{"formula": "Si₂₈B₆P₄O₇₅ glass (a borophosphosilicate with Si, B and P in the atomic proportions 14:3:2)", "case": "reaction B-O + H2S → B-SH + H-O of one molecule with one B-O bond, at one B–O bond, 1.37 Å long, picked to give a low transition state, the attacked B bound to 3 O and the leaving O bound to 1 B and 1 Si at 118° to the bond, with the molecule beside it prior to reaction", "xc": "r²SCAN+rVV10", "remark": "the glass is a bond-switching model", "distance of the departing oxygen atom from the attacked boron atom [Å]": 1.38, "B–S_mol distance at the attacked B [Å]": 3.25, "S–H distance (S from the molecule, H the transferred atom) [Å]": 1.34, "internuclear distance r from the migrating H to the leaving-group O [Å]": 2.95}
{"formula": "boron-doped amorphous silica (4 B per 15 Si, Si₃₀B₈O₇₂ supercell)", "case": "reaction B-O + H2 → B-H + H-O of one molecule with one B-O bond, after reaction, site: 1.38 Å B–O bond selected for low product energy, B coordinated by 3 O, leaving O by 2 B, angle to the bond 130°", "xc": "r²SCAN+rVV10", "remark": "the glass is a bond-switching model", "distance of the departing oxygen atom from the attacked boron atom [Å]": 2.69, "B–H attack distance (target atom to the attacking atom of the molecule) [Å]": 1.20, "distance between the molecule's attacking and transferred hydrogen atoms [Å]": 3.21, "internuclear distance r from the migrating H to the leaving-group O [Å]": 0.97}